{"formula": "a free-standing (011) film of 12 cation layers cut from polar orthorhombic (Pca21) ZrO2", "case": "polar axis c, bare", "xc": "r2SCAN+rVV10", "remark": "not checked against measurements; it may have no barrier to the lower form; only metastable", "avg. cation Bader charge, cation layer no. 7 from positive polar face [e]": 2.68, "avg. cation Bader charge, cation layer no. 8 from positive polar face [e]": 2.68, "avg. cation Bader charge, cation layer no. 9 from positive polar face [e]": 2.68, "avg. cation Bader charge, cation layer no. 10 from positive polar face [e]": 2.68, "avg. cation Bader charge, cation layer no. 11 from positive polar face [e]": 2.66, "avg. cation Bader charge, cation layer no. 12 from positive polar face [e]": 2.62}